Compound, Space group, Case, Method, Result, expt.
olivine ferric phosphate, -, -, Boltzmann equation in r2SCAN+U, "wave-like tunneling fraction of the lattice thermal conductivity at 300 K from the Boltzmann transport equation with r2SCAN+U 3.54 %; mean phonon Γ/ω (r2SCAN+U, 300 K) 1.7 %", -
SiTe, Pnma, -, r2SCAN+D4, bulk modulus K 22 GPa, -
Fe3AlSi2, P6/mmm, -, r2SCAN, heat of formation -0.21 eV per atom, -
Sc3Zr2N4(10-14), R-3m, -, r2SCAN, surface energy 1.88 J/m^2, -
CoBe2(001), Cmcm, no spin, r2SCAN, surface energy 2.81 J/m^2, -
CuMg2AlSe4, I-42m, -, HSE06, theoretical minimum vertical gap between the valence and conduction bands 2.71 eV; density ρ 3.91 g cm⁻³; decomposition energy ΔE_d (compound minus competing phases) 14 meV/atom, -
CaAl2Si6O16, P1, -, "a learned potential, at 300 K with vibrations, on a structure that the potential relaxed and DFT didn't", mean atomic volume at T = 300 K from a machine-learned force field with lattice vibrations 13.20 Å³ per atom, -
Ca2PrZn, I4/mmm, -, r2SCAN+rVV10, rigidity modulus 19 GPa; Young's modulus (Y) 47 GPa, -
Ti4CN3, R-3m, -, r2SCAN, r2SCAN superconducting gap anisotropy on the Fermi surface 44 %; clean-limit coherence length 94 nm; r2SCAN London penetration depth λ_L in the clean limit 39 nm; twice the first moment of the Eliashberg function α²F(ω) in r2SCAN 1184 meV²; ω_log (r2SCAN) 36.3 meV, -
Zn3BeS4, I-42m, -, r2SCAN, low-frequency dielectric constant 8.3, -
In2TeS2, I4_1md, -, DD-RSH-CAM with spin-orbit coupling, theoretical minimum direct energy gap less the fundamental gap with the dielectric-dependent range-separated hybrid DD-RSH-CAM 0.00 eV, -
Mg7In5(311), C2/m, -, r2SCAN, surface energy 0.56 J/m^2, -
Sc5Ge4, Cmce, -, r2SCAN, heat of formation -0.93 eV per atom, -
tetragonal hafnia, -, -, r2SCAN, clamped-ion dielectric permittivity ε(∞) 4.73; wavenumber of the lowest optical phonon at the Γ point 59 cm-1; ω_max(Γ) with LO–TO splitting 724 cm-1; average frequency of the IR-active modes 61 cm-1, HfO2 (phase not stated): electronic permittivity 4 (refractive index squared)
Sr3Ta4O12, Im-3m, -, r2SCAN, bulk modulus K 193 GPa, -
Sc2GeCl2, R-3m, -, HSE06, theoretical minimum vertical gap between the valence and conduction bands 1.00 eV, -
Mn3As, Cmcm, -, r2SCAN, net spin moment 0.00 μB per atom, -
BaLu2O4, Pnma, -, r2SCANh, theoretical minimum vertical gap between the valence and conduction bands 4.46 eV; density ρ 8.84 g cm⁻³; decomposition energy ΔE_d (compound minus competing phases) -3 meV/atom, -
La5GeTe4, I4/m, -, "the bands' velocities (r2SCAN, with PBEsol's spin-orbit correction)", "unscreened free-carrier plasma energy (r2SCAN meta-GGA, any SOC correction included) 3.83 eV", -
Cr2Mn3Ga, P-3m1, -, r2SCAN, site magnetic moment (max.) 3.71 Bohr magnetons; saturation magnetization 0.63 T; Fermi-level spin polarization magnitude 20 %, -
NdAl2Ge2(10-12), P-3m1, -, r2SCAN+rVV10, vacuum work function 4.18 eV, -
Cu3In, P6_3/mmc, -, PBEsol, density ρ 9.31 g cm⁻³; decomposition energy ΔE_d (compound minus competing phases) 18 meV/atom; electronic density of states at the Fermi level N(E_F) 0.33 per eV per atom, -
Cu2CdSiSe4, I-42m, "temperature: 300, bands: hse06, carriers: holes, doping: 19", "strained cells' levels (r2SCAN, without spin-orbit coupling)", hole deformation potential Ξ_h 1.6 eV, -
ZrS3 (zirconium trisulfide), P2_1/m, -, r2SCAN+rVV10, density ρ 3.72 g cm⁻³; decomposition energy ΔE_d (compound minus competing phases) -92 meV/atom; cohesive energy E_c 5.24 eV per atom, density 3.82 g/cm³
K2SeS2, Cmc21, -, a fit to the RPA's screening (on r2SCAN's bands), screening parameter μ 1.19 Å⁻¹, -
Sr4GaSi3, Amm2, -, r2SCAN, net spin moment 0.00 μB per atom, -
Tl3TaO4, P6_3, -, r2SCAN, cell volume per atom 25.3 Å³ per atom, -
HfSe3 (hafnium triselenide), P2_1/m, -, r2SCAN, electronic part of the relative permittivity at the r²SCAN level 10.69, -
AgZn2InSe4, Pmn2_1, -, "at 0 K, r2SCAN+rVV10", max. clamped EO coefficient r_ij 3.89 pm/V; maximum clamped electro-optic figure of merit n³r 74.1 pm/V; constant-strain n³r normalised by the permittivity along the field for the most favourable direction 7.31 pm/V, -
cation-ordered orthorhombic zinc titanium nitride, -, -, HSE06+D3, net spin moment 0.00 μB per atom, -
Zr2Cu, I4/mmm, -, r2SCAN, "intrinsic London penetration depth from r²SCAN, with any correction for spin-orbit coupling 63 nm; ξ_clean (r²SCAN, incl. spin-orbit coupling correction, if any) 727 nm; λ × mean-squared phonon energy from r2SCAN (SOC correction included, if any) 93 meV²; logarithmic average phonon frequency ω_log 9.7 meV", -
CuFeO3, R-3, (0001) surface, r2SCAN, vacuum work function 5.65 eV, -